Computed values

Q: What does r2SCAN+rVV10 give for the etch step (*Si)3CF + H(g) → (*Si)2CHF + *Si• (H• breaking the C-Si back bond, from the C side) on 4H-SiC(000-1), with one F on each top C atom (0.98 nm² cell) (remark: on the hexagonally stacked one of this polytype's two terraces)?
A: The final-state length of the newly formed C–H bond is 1.10 Å.